DFT results

| compound | space group | system | theory | remark | result |
|---|---|---|---|---|---|
| Ru2Ni2Ge3Si | Pm | - | DFT (PBEsol) | - | cell volume per atom 13.6 Å³/atom |
| orthorhombic Ba₃SiS | Imma, #74 | - | r2SCAN meta-GGA | - | vt (polycrystal) 1.654 km/s; Debye temperature derived from elastic moduli 160.8 K |
| rhombohedral SrBiFeNbO₆ | R3, #146 | - | MS2 | doubtful: it includes the strain energy of another functional's geometry | E_f -2.21 eV atom⁻¹ |
| orthorhombic Nb₅Sn | Cmmm, #65 | - | BEEF-vdW | - | E_f -0.08 eV atom⁻¹ |
| cubic Cs₃NaNb₄O₁₂ | Im-3m, #229 | - | HSE06 hybrid DFT | - | computed band gap Eg 2.58 eV |
| tetragonal Ta₃Ir₄Al | P4/mmm, #123 | - | SOGGA | - | DOS near EF (about ±0.2 eV) 0.587 states/eV per atom |
| tetragonal Ba₂TaPbO₆ | P4/mmm, #123 | - | r2SCAN meta-GGA | - | cell volume per atom 15.5 Å³/atom |
| Ni4Al | I4/m | - | EAM (force field) | without LO-TO splitting | highest phonon wavenumber at q = 0 (without LO–TO splitting) 326 cm^-1 |
| monoclinic MnFe₆ | C2/m, #12 | - | MEAM (force field) | not the ground state; without LO-TO splitting | highest phonon wavenumber at q = 0 (without LO–TO splitting) 237 cm^-1 |
| δ-tantalum nitride | - | at 2.5 GPa | OFR2 | - | DOS near EF (about ±0.2 eV) 0.412 states/eV per atom; ⟨vF⟩ 9.859 10⁵ m/s |
| tetragonal Zr₈C₄N | P-4m2, #115 | - | DFT (PBEsol) | - | E_f -0.89 eV atom⁻¹ |
| cubic AuSnSb | P2₁3, #198 | +2% biaxial strain in the (001) plane | PET-MAD-S 1.6 (machine-learned potential) | - | E_strain 6.736 meV per atom; mean biaxial stress (tension positive) 2.071 GPa |